indium zinc oxide (amorphous, 1 In per 5 Zn), In atom (bonded to 5 O and 1 H; to 5 O without the defect; 1.90 Å from the defect) at an O vacancy holding two H (charge 0; as two H on metals; the missing O was bonded to 3 In; nearest metals In at 2.0 Å, In at 2.3 Å, In at 2.8 Å, Zn at 3.5 Å and Zn at 3.6 Å) / DFT-r2SCAN (remark: such values missed their lab check, which had only other elements; a learned potential made the glass) / quadrupole coupling constant C_Q of ¹¹⁵In: 116 MHz / η (EFG): 0.58
N dangling bond (backed by three Ga) with added H near the interface of Al2O3 on GaN(0001), 1.3 Å inside GaN from interface 2, Al₂O₃/GaN on the (0001̄) N face / HISS (remark: one site in one model; a lower structure may be missing; not checked against measurements) / passivation energy ΔE_pass w.r.t. molecular H₂ at EF − E_VBM = Eg/2 in GaN (< 0 if exothermic): -2.34 eV
OH-terminated amorphous Al₂O₃ (7.2 OH nm⁻²), reaction O-H* + GaMe3 → O-GaMe2* + CH4 (GaMe3 = trimethylgallium), supercell area of 1.11 nm² / optB88-vdW//r2SCAN+rVV10 (remark: r2SCAN+rVV10 missed its lab check on barriers; one patch of a glass that a learned potential made; the slab has a lower form) / saddle-point energy relative to the isolated reactants: -0.85 eV
a shorted capacitor of tetragonal (P4mm) PbTiO3 (001) between RuO2-ended SrRuO3(001) electrodes, 17 cation planes thick, ending in PbO, cubic perovskite SrRuO3 strained to fit the film, abrupt single-domain model, with Ba in place of all the outermost cations at its top interface, at the bottom electrode / PBEsol with a finer k-mesh on r2SCAN+rVV10 geometries (remark: the same calculation in r2SCAN+rVV10 missed its lab check; carriers spilled into the film in r2SCAN+rVV10, so barriers and fields reflect a pinned band edge, not the interface; sensitive to spin; a band edge is near the Fermi level in r2SCAN+rVV10, so carriers may spill into the film; includes any change in the interface's bonding) / change in electron Schottky barrier height on polarization reversal (P away from minus toward the electrode): 0.90 eV
interstitial O in a stack of monoclinic ZrO2(010) between TiN(001) electrodes with 5.5 more O per nm², 4.3 Å from the electrode's outer plane at interface 1, in the monoclinic ZrO2, 9.2×10¹³ per cm² / DFT-r2SCAN (remark: one site in one model; the defect moves or rebonds away from this site; includes a wider rearrangement of the stack; only one void was searched; not checked against measurements) / E_f at the electrode's EF (O₂ molecule reference): -1.52 eV
gas-phase dissociative ionization e⁻ + iPrNH2 → iPr + NH2⁺ + 2 e⁻, parent molecule: isopropylamine / B2GP-PLYP-D3(BJ)//ωB97X-D3(BJ) (remark: this method's mean absolute error is over its lab check's limit) / 0 K thermochemical threshold energy: 14.57 eV
ScPtP in Pnma, r2SCAN structure, axes b < a < c / HSE06 + Boltzmann transport with a constant relaxation time (remark: the same calculation in r2SCAN missed its lab check on Hall coefficients for a constant mean free path; its Fermi surface is small, so slight doping could change this greatly) / weak-field ordinary Hall coefficient at 295 K with the magnetic field along the a axis: 61.5 ×10⁻¹⁰ m³/C / ordinary RH at 295 K (H ∥ b, low-field limit, negative if electron-like): 21.1 ×10⁻¹⁰ m³/C / ordinary Hall coefficient R0 in the low-field limit (T = 295 K, H ∥ c, negative for electrons): -90.0 ×10⁻¹⁰ m³/C / ordinary Hall coefficient R0 in the weak-field limit at 295 K, averaged over directions (negative for electron-like carriers): -2.44 ×10⁻¹⁰ m³/C
gaseous InCl2(PH3), name: dichloro(phosphine)indium / ωB97X-D3(BJ) / Hirshfeld charge on In: 0.36 e / charge on each chlorine atom by Hirshfeld partitioning: -0.31 e / sum of Hirshfeld atomic charges over the phosphine ligand: 0.26 e / unpaired spin population on indium from Hirshfeld analysis: 0.70 / Hirshfeld ρs per Cl atom: 0.12 / Hirshfeld spin population summed over the atoms of the phosphine ligand: 0.07
gas-phase reaction AsMe2(NEtMe) → AsMe2 + NEtMe / PBE0-D3(BJ) (remark: not checked against measurements) / bond dissociation energy at 298 K (as an enthalpy): 224.8 kJ mol⁻¹ / reaction entropy ΔSr (298 K, 1 bar): 195 J/(mol K)
CH₂OH(ads) → CH₂(ads) + OH(ads) on Mo(110) / optB88-vdW//rev-vdW-DF2 (remark: the same calculation in rev-vdW-DF2 missed its lab check) / forward activation barrier from the adsorbed reactant: 0.20 eV
perovskite SrTiO3 with 4 Ca for Sr in 8 formula units, one quasi-random cell, (001) film at +2% biaxial strain, space group Pm, pseudocubic axes a ≤ b / DFT-PBEsol (remark: not checked against measurements; the perovskite cell's tilts and polarity may come from its cation order; for one orientation of the dopants; omits the quantum motion that keeps real SrTiO3 non-polar; includes local shifts around the defects) / mean polar off-centring of titanium along the a axis: 0.179 Å / avg. Ti polar shift ∥ b: 0.113 Å / mean Ti polar displacement along the c axis: 0.000 Å
ZrO2 in Pca21, Rh on Zr's site / DFT-r2SCAN / Bader charge of the Rh atom in charge state +3: 1.95 e / Bader charge of the Rh atom in charge state +2: 1.97 e / Bader charge of the Rh atom in charge state +1: 1.83 e / Bader charge of the Rh atom in charge state 0: 1.66 e / Bader charge of the Rh atom in charge state -1: 1.39 e / Bader charge of the Rh atom in charge state -2: 1.07 e
reaction Al(hfac)(CH3)2* → Al(CH3)2* + hfac* on Ru(0001), hfac: hexafluoroacetylacetonate / r2SCAN+rVV10//rev-vdW-DF2 (remark: this method puts whole depositions too far uphill) / reaction energy at infinite separation of the adsorbed species: 0.86 eV
freestanding AlN thin film with (110) surfaces and 6 cation layers derived from the Fm-3m rocksalt structure, pristine surface / r2SCAN+rVV10 (remark: not checked against measurements; the k-mesh can miss a band edge) / ionization energy averaged over both surfaces: 4.76 eV / Eea averaged over the two sides: 3.29 eV / theoretical band-gap energy (counting any surface states): 1.47 eV
perovskite polymorph of CaZrO₃, P21/c film in (111) orientation, strained -2% along both in-plane directions / r2SCAN+rVV10 (remark: not checked against measurements) / strain energy E_strain relative to the zero-stress cell: 37.1 meV per formula unit / mean in-plane stress σ∥ (tension positive): -4.8 GPa
5-layer stack of WS2 in AbA BcB CaC AbA CaC stacking, site order: bottom to top, uppercase = anion / DFT (LDA) (remark: not checked against measurements) / difference in mean electrostatic potential at the atomic sites (layer 2 minus layer 1, counted from the bottom): -66.8 mV / difference in mean electrostatic potential at the atomic sites (layer 3 minus layer 2, counted from the bottom): -78.6 mV / difference in mean electrostatic potential at the atomic sites (layer 4 minus layer 3, counted from the bottom): -77.2 mV / difference in mean electrostatic potential at the atomic sites (layer 5 minus layer 4, counted from the bottom): 65.5 mV
β-Si₃N₄, Nb on the Si site (Nb_Si), net spin moment: 1 μB for charge 0, 2 μB for charge -1 / DFT-r2SCAN (remark: such values missed their lab check) / energy released on relaxing charge state 0 from the equilibrium geometry of charge state -1 to its own: 0.79 eV / electron–phonon coupling strength (Huang–Rhys factor) in charge state 0, from the geometry of charge state -1: 18 / ħΩ (charge 0, 0/-1 configuration coordinate): 36 meV / energy released on relaxing charge state -1 from the equilibrium geometry of charge state 0 to its own: 0.79 eV / electron–phonon coupling strength (Huang–Rhys factor) in charge state -1, from the geometry of charge state 0: 17 / ħΩ (charge -1, 0/-1 configuration coordinate): 37 meV
gas-phase reaction Ge(NH2)2(NMe2)2 → Ge(NH2)2(NMe2) + NMe2 / ωB97M(2)//PBE0-D3(BJ) (remark: not checked against measurements) / bond dissociation energy at 298 K (as an enthalpy): 318.0 kJ mol⁻¹
non-crystalline InGaZnO₄, O atom (neighbours Ga at 1.87 Å (which has 3 O), Ga at 2.00 Å (5 O), In at 2.07 Å (4 O); 2.39 Å from the defect) at an O vacancy (charge +1; the missing O was bonded to 2 In, 1 Ga and 1 Zn; nearest metals Ga at 1.7 Å, In at 2.4 Å, Zn at 2.6 Å, In at 2.8 Å and Zn at 3.2 Å) / LAK on r2SCAN geometries (remark: a learned potential made the glass; this form is never the stable one in HSE06) / Ns↑ − Ns↓ in the atom's PAW sphere: 0.007 electrons / p contribution to the atom's net spin in its projector augmented-wave (PAW) sphere: 0.066 electrons
hydroxylated m-HfO₂(001) at a bridging OH coverage of 7.6 nm⁻², N atom (in C6H17HfN2O; bonded to 2 C and Hf; one of 2 alike) of the adsorbed product of the step O-Hf(NEtMe)3* + H2O → O-Hf(NEtMe)2(OH)* + HNEtMe (earlier: Hf(NEtMe)4 binds at O-H and loses NEtMe as HNEtMe), surface concentration Γ = 0.95 nm⁻² / PBEsol ΔSCF on r2SCAN+rVV10 geometries (remark: its lab check passed, but had no case like this; the product may have lower forms) / BE(N 1s) relative to E_vac of the surface prior to adsorption (single-line experimental calibration): 402.42 eV
Si0.5Ge0.5(100)-(2×1), with one H on each dimer atom, etch step (*Ge)(*GeH)(*Si)SiH + HCl(g) → (*Ge)(*GeH)(*Si)SiCl + H2(g) (HCl replacing H), at a site where one Si atom starts bonded to H at 1.49, Si at 2.36, Ge at 2.40, Ge at 2.45 Å, 1.22 nm² cell / r2SCAN+rVV10 (remark: this method missed its lab check on barriers; one random arrangement of the alloy) / activation energy from the adsorbed state: 1.20 eV / ΔETS (relative to the separated reactants): 1.03 eV / Ea,rev (from the adsorbed products): 1.92 eV / largest cumulative energy rise from any state to a later one on the reaction and desorption pathway: 1.20 eV
reaction CH3C* → CH3* + C* on Si-terminated ZrSi2(021) (axes c < a < b) / RPBE//rev-vdW-DF2 / forward activation barrier from the adsorbed reactant: 1.54 eV
OH/H-terminated Si(100)-(2×1) (one of each per dimer, all OH on the same side of the dimer row), surface Si atom (bonded to O and Si, and to 2 F and N of the adsorbate; 0.4 Å below the adsorbate-free surface's top heavy atom) beside reacted NF3 (split into N (on Si) and 3 × F (on Si)), surface concentration Γ = 0.85 nm⁻² / HSE06 ΔSCF on r2SCAN+rVV10 geometries (remark: other products may be lower) / BE(Si 2p3/2) relative to E_vac of the surface prior to adsorption (single-line experimental calibration): 106.35 eV / ΔEB(Si 2p3/2) relative to the substrate line: 2.67 eV
hydrogenated amorphous silicon, with 10% H (modelled as H12Si108), reaction Si-Si + NH3 → Si-NH2 + H-Si of one molecule with one Si-Si bond, mean over 3 typical bonds / r2SCAN on r2SCAN+rVV10 geometries (remark: barely checked against measurements; a learned potential made the glass; probably about 0.2 eV too low, to judge by coupled cluster on molecules; many such bonds gave no path; at some sites a higher saddle may lie on the way; at some sites it includes the molecule's move from another atom, where it may react more easily) / activation energy Ea from the lowest-energy pre-reaction state at the bond: 2.58 eV